Task: estimate the TM result for ScZrTaO₆ [P4₂nm].
Answer: calculated minimum direct energy gap 3.560 eV

Q: What does HSE06 give for Li₂NbO₃ [C2/m]?
A: The calculated minimum direct energy gap is 2.157 eV.